Within PBEsol, the band of the skeletal bend at CH bonded to two C (mixed with the C-C stretch of CH bonded to two C; bend of CH bonded to two C; the highest in wavenumber of 4 such; one mode per cell) at the reacting site after the step O-H* + SiPh(OMe)3 → O-SiPh(OMe)2* + MeOH on hydroxylated α-Al2O3(0001), with 15.3 bridging OH per nm² (1.4 nm² cell) (remark: not checked against measurements; the product may have lower forms) is found to have an infrared intensity (per cell, field normal to the surface) of 0.2 km/mol.

Within LDA, monolayer SiGeTe$_2$ in the SnS structure, Si and Te on top, Ge and Te at the bottom (relaxed from a polar start) (remark: not checked against measurements; the polarization's branch is taken from another method; another form is lower than the polar one) is found to have an in-plane 2D polarization of 324 pC/m and an effective charge of a metal atom over its polar displacement of 8.3 e.

The etch step (*NH)SiF2(CH3) + HCl(g) → *NH2 + SiClF2(CH3)(g) (HCl breaking the last Si-N back bond) on α-cristobalite SiO2(101) with 4.9 single silanols per nm² (1.63 nm² cell) was studied in r2SCAN+rVV10, where its zero-point correction to the adsorption energy before reaction equals 0.06 eV and its zero-point correction to the reaction energy (from the separated reactants to the separated products) equals 0.10 eV.

Within ωB97M-V/SMD//B3LYP-D4 with 12 explicit outer waters, the aqueous [Au(CH$_3$N$_5$)(OH)$_2$(H$_2$O)]⁺ ion (square planar, singlet, ligand bound by 1 ring N, protonated at ring N; ligand, in any protonation state: 5-aminotetrazolate) is found to have a total intrinsic atomic orbital charge on the outer waters of 0.33 e.